First-principles data

tetragonal MgFeTiO₄ (No. 91)
functional: r²SCAN+U
conduction-band effective mass parallel to the ab plane: 17 m0
me*[001]: 4.7 m0

monoclinic potassium lutetium double phosphate (No. 11)
functional: r2SCAN meta-GGA
electron mass 24° off the a-axis: 0.50 m0
conduction-band effective mass along b: 0.52 m0
electron m* at 14° relative to [101]: 0.53 m0

monoclinic Ba₂SrRe₂N₆ (No. 12)
functional: r2SCAN meta-GGA
me*[001]: 0.73 m0
conduction-band effective mass along b: 1.3 m0
effective electron mass along a*: 15 m0

trigonal Li₂CdO₂ (No. 164)
functional: r2SCAN meta-GGA
conduction-band effective mass parallel to the ab plane: 0.43 m0
me*[001]: 0.42 m0

monoclinic NaLiFeCl₅ (No. 15)
functional: r²SCAN+U+rVV10
effective mass mn* for electrons 3° away from the c axis: 36 m0

LuRhO₃ perovskite
functional: r2SCAN meta-GGA
me*[001]: 2.1 m0
electron effective mass along the a axis: 2.3 m0
conduction-band effective mass along b: 23 m0

monoclinic Fr₂Cd₂Te₃ (No. 12)
functional: r²SCAN+rVV10
conduction-band effective mass along b: 0.21 m0
effective mass of electrons at an angle of 17° to the normal of the ab plane: 0.39 m0
electron mass 17° off the a-axis: 2.2 m0

rhombohedral K₆SnBr₈ (No. 148)
functional: r²SCAN+rVV10
conduction-band effective mass parallel to the ab plane: 2.3 m0
me*[001]: 2.2 m0

BaYCo4O7 (Cmc21)
functional: r²SCAN+U
electron effective mass along the a axis: 8.9 m0
me*[001]: 16 m0

monoclinic Rb₆IBr₂Cl₃ (No. 12)
functional: r²SCAN+rVV10
electron m* at 25° relative to [101̄]: 0.40 m0
me* perpendicular to that axis: 0.41 m0

SrLaCuSbO6 (Pc)
functional: r2SCAN meta-GGA
conduction-band effective mass along b: 5.2 m0
electron effective mass along the a axis: 8.3 m0

orthorhombic CsLa₂CuSeS₃ (No. 63)
functional: r²SCAN+rVV10
electron effective mass along the a axis: 0.44 m0
conduction-band effective mass along b: 1.2 m0
me*[001]: 2.5 m0

orthorhombic HgCdGeO₄ (No. 63)
functional: r2SCAN meta-GGA
me*[001]: 0.18 m0
conduction-band effective mass along b: 0.36 m0
electron effective mass along the a axis: 0.37 m0

monoclinic RbMgMnCl₆ (No. 5)
functional: r²SCAN+U+rVV10
conduction-band effective mass along b: 6.1 m0
electron m* at 2° relative to [101]: 8.6 m0
electron m* at 4° relative to [101̄]: 34 m0

triclinic C₁₄H₆Br₂O₂ (No. 2)
functional: r²SCAN+rVV10
electron m* at 16° relative to [11̄0]: 2.1 m0
electron m* at 11° relative to [110]: 6.8 m0
effective mass of electrons at an angle of 6° to the normal of the ab plane: 45 m0

Rb2NiPd2S4 (Fmmm)
functional: r2SCAN meta-GGA
electron effective mass along the a axis: 0.55 m0
me*[001]: 1.5 m0
conduction-band effective mass along b: 1.7 m0

monoclinic Sr₂TiF₇ (No. 14)
functional: r²SCAN+U
electron mass 12° off the a-axis: 48 m0

monoclinic K₂Cu₂HfS₄ (No. 12)
functional: r2SCAN meta-GGA
conduction-band effective mass along b: 0.26 m0
effective mass mn* for electrons 2° away from the c axis: 0.73 m0
electron mass in a direction 2° away from the perpendicular to the b–c plane: 2.9 m0

monoclinic Na₄AlV₃O₈ (No. 12)
functional: r²SCAN+U
electron m* at 5° relative to [101̄]: 2.9 m0
conduction-band effective mass along b: 4.6 m0
effective mass of electrons at an angle of 26° to the normal of the ab plane: 6.5 m0

triclinic C₁₆H₁₀S₂ (No. 2)
functional: r²SCAN+rVV10
electron m* at 27° relative to [111]: 1.1 m0
electron m* at 23° relative to [11̄1̄]: 3.0 m0
electron m* at 26° relative to [111̄]: 17 m0

hexagonal LuFeO₃ (No. 185)
functional: r²SCAN+U
conduction-band effective mass parallel to the ab plane: 4.5 m0

monoclinic NiV₂O₆·4H₂O (No. 15)
functional: r²SCAN+U
me*[001]: 3.8 m0
conduction-band effective mass along b: 29 m0
effective electron mass along a*: 34 m0

monoclinic NaLi₂Rh₃O₆ (No. 12)
functional: r2SCAN meta-GGA
conduction-band effective mass along b: 0.92 m0
effective mass of electrons at an angle of 16° to the normal of the ab plane: 1.4 m0
electron mass 16° off the a-axis: 3.2 m0

LiFeW2O8 (C2/c)
functional: r²SCAN+U
electron mass 16° off the a-axis: 23 m0
conduction-band effective mass along b: 42 m0

monoclinic CaCuCl₃ (No. 15)
functional: r²SCAN+rVV10
effective mass of electrons at an angle of 5° to the normal of the ab plane: 0.56 m0
conduction-band effective mass along b: 0.63 m0
electron mass 5° off the a-axis: 0.81 m0

monoclinic Na₄PuO₄ (No. 12)
functional: r2SCAN meta-GGA
effective mass mn* for electrons 19° away from the c axis: 0.85 m0
conduction-band effective mass along b: 0.93 m0
electron mass in a direction 19° away from the perpendicular to the b–c plane: 1.1 m0

BaSe2F10 (C2/c)
functional: r²SCAN+rVV10
electron mass 3° off the a-axis: 2.2 m0
conduction-band effective mass along b: 3.7 m0
effective mass of electrons at an angle of 3° to the normal of the ab plane: 4.0 m0

K2SrZrTe4 (P2/m)
functional: r²SCAN+rVV10
conduction-band effective mass along b: 0.22 m0
electron m* at 2° relative to [101]: 1.5 m0
electron m* at 2° relative to [101̄]: 8.0 m0

monoclinic palladium(II) disulfate (No. 14)
functional: r2SCAN meta-GGA
effective mass mn* for electrons 3° away from the c axis: 13 m0
conduction-band effective mass along b: 48 m0

LaAuTe2 (Pm)
functional: r²SCAN+rVV10
electron effective mass along the a axis: 0.33 m0
conduction-band effective mass along b: 0.33 m0
electron effective mass perpendicular to the ab plane: 7.8 m0

tetragonal K₂MgH₂F₂ (No. 139)
functional: r2SCAN meta-GGA
conduction-band effective mass parallel to the ab plane: 0.59 m0
me*[001]: 0.49 m0

triclinic Na₃MgHP₂O₈ (No. 2)
functional: r2SCAN meta-GGA
electron m* at 16° relative to [101]: 0.48 m0
electron m* at 19° relative to [11̄1̄]: 0.50 m0
electron m* at 10° relative to [110]: 0.52 m0